Calculated properties

Q: What does hybrid DFT (HSE06) give for Sr5MgSe5S (Cm) (remark: doubtful: it includes the strain energy of another functional's geometry)?
A: The enthalpy of mixing ΔH_mix from the C2/m end members Sr5MgS6 and Sr5MgSe6 is 4.538 meV per atom.

Task: estimate the PBEsol+D3(BJ) result for Sr5MgSeS5 (Cm) (remark: doubtful: it includes the strain energy of another functional's geometry).
Answer: enthalpy of mixing ΔH_mix from the C2/m end members Sr5MgS6 and Sr5MgSe6 3.307 meV per atom

Q: What does HISS give for Sr5MgSe4S2 (C2/m) (remark: doubtful: it includes the strain energy of another functional's geometry)?
A: The enthalpy of mixing ΔH_mix from the C2/m end members Sr5MgS6 and Sr5MgSe6 is 7.515 meV per atom.